DFT results

Cs₂SnI₆ (Fm3̄m) by HSE06 hybrid DFT -> calculated band gap 0.74 eV
SnGe5Si10 (P1), -3.6% uniaxial strain along [010] by DFT (PBE) (remark: doubtful: the gap is so narrow that the bands may be crossed or inverted) -> calculated band gap 0.11 eV
TaTiV₂O₈ (Cm), under biaxial strain of -3% in the (001) plane by DFT (PBEsol) -> calculated band gap 0.00 eV
CdSe (P3₂21) by HSE06 hybrid DFT -> calculated band gap 0.84 eV [lab value: CdSe (P63mc): band gap 1.7 eV (300 K)]
In2GaAs3 (I-4m2), -1.6% biaxial strain in the (001) plane by DFT (PBE) -> calculated band gap 0.00 eV
PTeAsSe2, sheet, +1.5% uniaxial strain in its plane, at right angles to a shortest lattice vector by revPBE+D3(BJ) (remark: doubtful: the gap is so narrow that the bands may be crossed or inverted) -> calculated band gap 0.03 eV
SnGe₁₀Si (Pm), shear strain of +0.75% between the [001] and [010] directions by DFT (PBE) -> calculated band gap 0.00 eV
γ-InSe by PBE+D3(BJ) -> calculated band gap 0.29 eV [lab value: band gap 1.25 eV (γ, single crystal, 298 K, PL peak energy, exfoliated multilayer flake about 20 nm thick, photoluminescence)]
TaInS₂ (P6̄m2) by PW91 -> calculated band gap 0.00 eV
Mn3NiN (P-4m2), +2.4% biaxial strain in the (001) plane, other dimensions held by DFT (PBEsol) -> calculated band gap 0.00 eV
P, sheet, +1.6% biaxial strain in its plane by MS2 -> calculated band gap 1.60 eV
FePtNi₆ (P4/mmm), shear strain of +2.25% between the [100] and [001] directions by DFT (PBEsol) -> calculated band gap 0.00 eV